Calculated properties

| Crystal | Symmetry | System | Theory | Calculated energy band gap [eV] |
|---|---|---|---|---|
| AuK3CsCl3 | Pm-3m | biaxial ε_∥ = +3%, (111) plane | r2SCAN | 4.11 |